{"compound": "CsRhPuS3", "space_group": "P21/m, No. 11", "method": "r2SCAN+rVV10", "magnetic moment [μB per atom]": 0.00}